Calculated properties

We ran r²SCAN+U+rVV10 on HoCoFeCl7 (C2) (remark: 4f moments left out; the magnetic order is undecided) and found that its largest atomic moment is 3.59 μB, its magnetisation is 0.05 T and its lead of parallel spins over the best other order is -1 meV per magnetic atom.
We ran r²SCAN+U on PdTiO2 (R-3m) and found that its largest atomic moment is 0.37 μB, its magnetisation is 0.00 T and its size of the spin polarisation at Fermi level is 51 %.
When Sr4ScO5 (I4/m, no. 87) is calculated with r2SCAN (remark: the magnetic order is undecided), the largest atomic moment is 0.02 μB, the magnetisation is 0.05 T and the size of the spin polarisation at Fermi level is 5 %.
When ScFe (C2/m, no. 12) is calculated with r2SCAN (remark: the magnetic order is undecided), the largest atomic moment is 2.58 μB, the size of the spin polarisation at Fermi level is 8 % and the lead of parallel spins over the best other order is 1 meV per magnetic atom.
We ran r²SCAN+U on ZnCoO2 (Pna21, no. 33) and found that its largest atomic moment is 2.47 μB, its magnetisation is 0.00 T and its lead of parallel spins over the best other order is -27 meV per magnetic atom.
We ran r²SCAN+rVV10 on Fe2PdS4 (Cmmm, no. 65) and found that its largest atomic moment is 3.40 μB, its magnetisation is 0.19 T, its size of the spin polarisation at Fermi level is 16 % and its lead of parallel spins over the best other order is -255 meV per magnetic atom.
We ran r²SCAN+U on CrV2O2F4 (Pmn21, no. 31) and found that its largest atomic moment is 2.48 μB, its magnetisation is 0.92 T and its lead of parallel spins over the best other order is 3 meV per magnetic atom.
We ran r²SCAN+U on Mg2CoO4 (P4122, no. 91) and found that its largest atomic moment is 0.99 μB, its magnetisation is 0.00 T and its lead of parallel spins over the best other order is -4 meV per magnetic atom.
We ran r2SCAN on MgScTi3V3N8 (Cm, no. 8) and found that its largest atomic moment is 1.45 μB, its magnetisation is 0.00 T, its size of the spin polarisation at Fermi level is 0.00 % and its lead of parallel spins over the best other order is -177 meV per magnetic atom.
We ran r2SCAN on MnAuSi2 (P4/nmm, no. 129) and found that its largest atomic moment is 1.41 μB, its magnetisation is 0.02 T, its size of the spin polarisation at Fermi level is 7 % and its lead of parallel spins over the best other order is -14 meV per magnetic atom.
We ran r2SCAN on NiPdO3 (Cmmm, no. 65) and found that its largest atomic moment is 0.62 μB, its magnetisation is 0.04 T and its size of the spin polarisation at Fermi level is 57 %.
When Cs2EuO2 (P-1) is calculated with r2SCAN (remark: the magnetic order is undecided), the largest atomic moment is 6.27 μB, the magnetisation is 0.39 T, the size of the spin polarisation at Fermi level is 86 % and the lead of parallel spins over the best other order is 2 meV per magnetic atom.